ωB97M-V/SMD//B3LYP-D4 run on the aqueous cleavage of the Si-N bond of Si(NHSiH3)3-NH2 (a cluster model of silicon nitride) by HF with H3O⁺, 3 further explicit waters, etchant at 1 mol/L, its parts already together, associative path (remark: this method missed its lab check) finished: Gibbs energy of the reactant complex relative to the separated reactants (25 °C) = -32.6 kJ/mol, Gibbs energy of the first transition state relative to the separated reactants (Si-F forms and 2 H transfers, 25 °C) = -7.2 kJ/mol, Gibbs energy of the first intermediate relative to the separated reactants (adduct, 25 °C) = -57.4 kJ/mol, Gibbs energy of the second transition state relative to the separated reactants (H transfer, 25 °C) = -54.4 kJ/mol, Gibbs energy of the second intermediate relative to the separated reactants (adduct, 25 °C) = -79.0 kJ/mol, Gibbs energy of the third transition state relative to the separated reactants (Si-N breaks, 25 °C) = -38.4 kJ/mol
r2SCAN with half a core hole run on amorphous mixed oxide of indium, gallium and zinc in the atomic proportions 4:1:1, mean spectrum of 8 random O atoms, pristine, quenched model 1, 1 eV broadening, energies calibrated against the measured ZnO peak (remark: such values missed their lab check; a learned potential made the glass) finished: onset of the O K-edge absorption (where the cross-section reaches 0.25 Mb) = 531.44 eV, centroid of the O K-edge absorption (over 528 to 548 eV) = 538.61 eV, peak energy of the O K-edge absorption (1st of 2 peaks) = 534.1 eV, peak energy of the O K-edge absorption (2nd of 2 peaks) = 537.5 eV